Within PBEsol ΔSCF on r2SCAN+rVV10 geometries, an O atom (in C4H10GaO3; bonded to H and O; donating an H bond to O) of the adsorbed product of the step O-GaEt2* + O3 → O-GaEt(CH2CH2-OOOH)* (earlier: GaEt3 binds at O-H and loses Et as C2H6) on silanol-terminated SiO₂ (α-cristobalite, (101) face) with 4.9 single ≡Si–OH sites per nm² (coverage 0.61 × 10¹⁴ cm⁻²) (remark: its lab check passed, but had no case like this; the product may have lower forms; less sure, as electrons probably drifted into a level that the hole pulls down) is found to have an O 1s binding energy (referenced to the vacuum level of the adsorbate-free surface, calibrated to one measured line) of 538.57 eV and an O 1s BE shift from the substrate signal of 0.63 eV.
A surface O atom (bonded to 2 Zr, and to Ta of the adsorbate; level with the adsorbate-free surface's top heavy atom; one of 2 alike) beside the adsorbed product of the step O-H* + Ta(NMe2)5 → O-Ta(NMe2)4* + HNMe2 on hydroxylated monoclinic ZrO₂(001) surface (7.5 bridging OH/nm²) (coverage 0.93 × 10¹⁴ cm⁻²) was studied in PBEsol ΔSCF on r2SCAN+rVV10 geometries (remark: its lab check passed, but had no case like this; the product may have lower forms), where its O 1s binding energy (referenced to the vacuum level of the adsorbate-free surface, calibrated to one measured line) equals 534.86 eV and its O 1s BE shift from the substrate signal equals -0.27 eV.
An O atom (bonded to Mo, and to Zn of the surface) of intact adsorbed MoO2Cl2 on pristine (101̄0)-oriented slab of wurtzite-phase ZnO (coverage 0.75 × 10¹⁴ cm⁻²) was studied in r2SCAN ΔSCF on r2SCAN+rVV10 geometries (remark: its lab check passed, but had no case like this; partly dissociated, with a bond stretched by over 18%; at best metastable, as a reacted form is lower; less sure, as electrons probably drifted into a level that the hole pulls down), where its O 1s binding energy (referenced to the vacuum level of the adsorbate-free surface, calibrated to one measured line) equals 536.38 eV, its O 1s BE shift from the substrate signal equals 0.91 eV and its ΔBE_final(O 1s) vs. substrate peak equals -0.10 eV.
Within HSE06 ΔSCF on r2SCAN+rVV10 geometries, a surface O atom (bonded to 3 Al; accepting an H bond from O; 2.9 Å below the adsorbate-free surface's top heavy atom) beside intact adsorbed W(CO)6 on amorphous Al₂O₃ with a surface OH density of 7.2 nm⁻² (coverage 0.90 × 10¹⁴ cm⁻²) (remark: its lab check passed, but had no case like this; one small patch, and a learned potential made the glass; the surface is metastable, as it has a lower form; a bond of the surface opens) is found to have an O 1s binding energy (referenced to the vacuum level of the adsorbate-free surface, calibrated to one measured line) of 535.75 eV and an O 1s BE shift from the substrate signal of -0.24 eV.
A surface O atom (bonded to H and 3 Y; 0.5 Å below the adsorbate-free surface's top heavy atom) beside reacted HCOOH (split into CHO2 (on Y) and H (on O)) on Y₂O₃(111) (bixbyite, fluorinated, bridging F at 3.1 nm⁻²) (coverage 0.52 × 10¹⁴ cm⁻²) was studied in HSE06 ΔSCF on r2SCAN+rVV10 geometries (remark: its lab check passed, but had no case like this; other products may be lower), where its O 1s binding energy (referenced to the vacuum level of the adsorbate-free surface, calibrated to one measured line) equals 536.66 eV and its O 1s BE shift from the substrate signal equals 2.74 eV.
An O atom (in N2O; bonded to N, and to Si of the surface) of reacted N2O (turned into CH3N2O (with CH3 from the slab, on Si)) on Si(111), with one CH3 on each top Si atom (coverage 0.87 per nm²) was studied in r2SCAN ΔSCF on r2SCAN+rVV10 geometries (remark: other products may be lower), where its O 1s binding energy (referenced to the vacuum level of the adsorbate-free surface, calibrated to one measured line) equals 536.08 eV.
Within HSE06 ΔSCF on r2SCAN+rVV10 geometries, a surface O atom (bonded to Hf, and to Hf of the adsorbate; 0.1 Å below the adsorbate-free surface's top heavy atom) beside the adsorbed product of the step O-H* + O-Hf(C5H5)(NMe2)2* → (O)2Hf(C5H5)(NMe2)* + HNMe2 (earlier: HfCp(NMe2)3 binds at O-H and loses NMe2 as HNMe2) on amorphous HfO₂ with a surface OH density of 6.7 nm⁻² (coverage 0.84 × 10¹⁴ cm⁻²) (remark: its lab check passed, but had no case like this; one small patch, and a learned potential made the glass; the product may have lower forms) is found to have an O 1s binding energy (referenced to the vacuum level of the adsorbate-free surface, calibrated to one measured line) of 533.95 eV and an O 1s BE shift from the substrate signal of -0.40 eV.
A surface O atom (bonded to 4 La; 0.8 Å below the adsorbate-free surface's top heavy atom) beside reacted HCOOH (split into CHO2 (on La) and H (on O)) on unfunctionalized (0001) face of hexagonal La₂O₃ (coverage 0.83 × 10¹⁴ cm⁻²) was studied in HSE06 ΔSCF on r2SCAN+rVV10 geometries (remark: its lab check passed, but had no case like this; other products may be lower; a little less sure, as it converged slowly), where its O 1s binding energy (referenced to the vacuum level of the adsorbate-free surface, calibrated to one measured line) equals 532.99 eV.
Within HSE06 ΔSCF on r2SCAN+rVV10 geometries, a surface O atom (bonded to Mo of the adsorbate; 2.1 Å above the adsorbate-free surface's top heavy atom) beside reacted MoF6 (split into F4MoO (with O from the slab, on O and Ti) and 2 × F (on Ti)) on bare (110)-oriented surface of rutile-structured TiO₂ (coverage 0.87 × 10¹⁴ cm⁻²) (remark: its lab check passed, but had no case like this; other products may be lower) is found to have an O 1s binding energy (referenced to the vacuum level of the adsorbate-free surface, calibrated to one measured line) of 536.65 eV and an O 1s BE shift from the substrate signal of 0.51 eV.
Within HSE06 ΔSCF on r2SCAN+rVV10 geometries, an O atom (in a molecule with no bond to the surface; bonded to 3 H; donating 3 H bonds to O) of intact adsorbed H2O on AlN(0001) with 75% OH and 25% H₂O on the top-layer Al sites (coverage 1.00 × 10¹⁴ cm⁻²) (remark: its lab check passed, but had no case like this; the slab has an unscreened polarization field; the surface is metastable, as it has a lower form; the slab's own field lowers the top's lines by roughly 0.55 eV against the substrate's) is found to have an O 1s binding energy (referenced to the vacuum level of the adsorbate-free surface, calibrated to one measured line) of 538.18 eV.
An O atom (bonded to C, and to Ru of the surface; one of 4 alike) of intact adsorbed dicobalt hexacarbonyl tert-butylacetylene on pristine Ru(0001) (coverage 0.63 × 10¹⁴ cm⁻²) was studied in RPBE ΔSCF on r2SCAN+rVV10 geometries (remark: its lab check passed, but had no case like this; partly dissociated, with a bond stretched by over 18%), where its E_B(O 1s) (E_F = 0, calibrated to one experimental line) equals 530.75 eV.
Within PBEsol ΔSCF on r2SCAN+rVV10 geometries, a surface O atom (bonded to H and Ga, and to Ga of the adsorbate; 0.3 Å below the adsorbate-free surface's top heavy atom; one of 2 alike) beside the adsorbed product of the step O-GaMe2* → O-Ga(CH2)* + CH4 (earlier: GaMe3 binds at O-H and loses Me as CH4) on OH-terminated β-Ga₂O₃(010) with 5.8 terminal and 5.8 bridging hydroxyls per nm² (coverage 0.73 × 10¹⁴ cm⁻²) (remark: its lab check passed, but had no case like this; the product may have lower forms) is found to have an O 1s binding energy (referenced to the vacuum level of the adsorbate-free surface, calibrated to one measured line) of 537.63 eV and an O 1s BE shift from the substrate signal of 1.86 eV.